{"compound": "indium phosphide", "system": "O_i⁰, 32-atom cell", "measured": "undoped InP (F-43m): band gap 1.3 eV (300 K)", "method": "DD-RSH-CAM", "computed widest band gap in the vicinity of the Fermi level [eV]": 1.328, "computed HOMO-LUMO energy gap ΔEHL [eV]": 1.328}
{"compound": "SnGe5Te6", "space_group": "Pm", "system": "v_Ge⁰ (site 3 of 3), 24-atom cell", "method": "hybrid DFT (HSE06)", "computed widest band gap in the vicinity of the Fermi level [eV]": 0.719, "computed HOMO-LUMO energy gap ΔEHL [eV]": 0.000}
{"compound": "CuBSe2", "space_group": "Pna21", "system": "Te substituting for Se (site 1 of 2), 1 in 16", "method": "B1WC", "computed widest band gap in the vicinity of the Fermi level [eV]": 2.573, "computed HOMO-LUMO energy gap ΔEHL [eV]": 2.573}
{"compound": "AgHg2I5", "space_group": "P1", "system": "I_i⁰, 32-atom cell", "method": "hybrid DFT (HSE06)", "computed widest band gap in the vicinity of the Fermi level [eV]": 1.433, "total spin magnetic moment of the cell [μ_B]": 1, "maximum spin magnetic moment on a single atom [μ_B]": 0.242}